DFT results

When an orthorhombic nickel germanide (001)/cubic calcium oxide (100) stack is calculated with r²SCAN+rVV10 with HSE06 band edges (remark: this method failed a lab check: a barrier's change between two metals on one substrate), the n-type Schottky barrier height is 2.29 eV and the p-type Schottky barrier height is 3.02 eV.

When Zr2W3Re (No. 166) is calculated with DFT (r2SCAN), the formation energy is -0.2 eV/atom.

When LiCa2YHf3ZrO12 (No. 76) is calculated with DFT (r2SCAN), the total magnetic moment per atom is 0.0 μB per atom.

We ran r²SCAN+rVV10 on hexagonal InGaO3(11-20) covered by tetragonal zinc germanium arsenide (101) and found that its W_sep is 1.04 J/m2, its shortest interatomic distance across the interface is 1.92 Å and its interface dipole is 0.442 eV.

When Hf6ZnAl2 (No. 139) (partner: MgO(001)) is calculated with a learned potential, on a structure that it relaxed and DFT didn't, the adhesion energy per unit area on MgO(001) from a machine-learned interatomic potential (geometry optimized with the same potential, not DFT) is 0.54 J/m2.

When full-Heusler Co2FeAl(111) covered by trigonal titanium diselenide (0001) is calculated with r²SCAN+rVV10, the W_sep is 1.72 J/m2, the shortest interatomic distance across the interface is 2.31 Å and the Φ(TiSe2) − Φ(Co2FeAl) is 1.39 eV.

When the In0.4375Ga0.5625As0.375Sb0.625–In0.0625Al0.9375As0.9375Sb0.0625 heterointerface, (001) orientation, at the in-plane lattice constant of In0.625Al0.375As is calculated with HSE06 + spin-orbit coupling, the conduction band offset E_c(In0.0625Al0.9375As0.9375Sb0.0625) − E_c(In0.4375Ga0.5625As0.375Sb0.625) is 0.289 eV, the valence band offset E_v(In0.4375Ga0.5625As0.375Sb0.625) − E_v(In0.0625Al0.9375As0.9375Sb0.0625) is 0.923 eV, the theoretical bandgap of In0.4375Ga0.5625As0.375Sb0.625 is 0.328 eV and the theoretical bandgap of In0.0625Al0.9375As0.9375Sb0.0625 is 1.54 eV.

When cubic sodium chloride (100) on stannite-type Cu2CdGeTe4(001) is calculated with r²SCAN+rVV10 with HSE06 band edges, the valence band offset E_v(NaCl) − E_v(Cu2CdGeTe4) is -3.08 eV and the conduction band offset E_c(NaCl) − E_c(Cu2CdGeTe4) is 3.08 eV.

We ran r²SCAN+rVV10 with HSE06 band edges on the zirconium disulfide/palladium diselenide vdW heterojunction (remark: this method failed a lab check: barrier for holes) and found that its valence band offset E_v(PdSe2) − E_v(ZrS2) is 0.913 eV.

When cubic strontium sulfide (100) covered by cubic scandium antimonide (100), coincidence cell 2 is calculated with r²SCAN+rVV10, the shortest interatomic distance across the interface is 2.65 Å and the interface dipole is 0.849 eV.

When Hg4Al6Te13 (I-43m) is calculated with r²SCAN+rVV10, the formation energy is -0.2 eV/atom.

When antifluorite potassium telluride (111) covered by face-centered cubic aluminum(111) is calculated with r²SCAN+rVV10, the shortest interatomic distance across the interface is 2.80 Å and the interface dipole is 1.81 eV.

When cubic barium stannate (100) covered by tetragonal barium titanate (100) is calculated with r²SCAN+rVV10, the W_sep is 2.83 J/m2, the shortest interatomic distance across the interface is 2.07 Å and the interface dipole is -2.55 eV.

We ran r²SCAN+rVV10 on F-43m AlAs(110) on F-43m Li2AgSb(110) and found that its W_sep is 0.757 J/m2, its shortest interatomic distance across the interface is 2.51 Å and its interface dipole is 0.435 eV.

We ran r²SCAN+rVV10 on P4/mbm Mo3B2(201) on R-3m B6P(10-11) and found that its shortest interatomic distance across the interface is 1.90 Å and its interface dipole is -0.666 eV.

When trigonal titanium disulfide (0001) covered by cubic strontium chloride (111) is calculated with r²SCAN+rVV10, the W_sep is 0.203 J/m2, the shortest interatomic distance across the interface is 3.18 Å and the interface dipole is 0.131 eV.